Computed values

When the point defect Ru(B) in hexagonal boron nitride is calculated with r2SCAN+rVV10, the nearest-neighbour Ru–N distance, charge state -1 is 1.99 Å, the Δr(Ru) from the lattice site, q = -1 is 1.37 Å, the nearest-neighbour Ru–N distance, charge state -2 is 1.99 Å and the Δr(Ru) from the lattice site, q = -2 is 1.06 Å.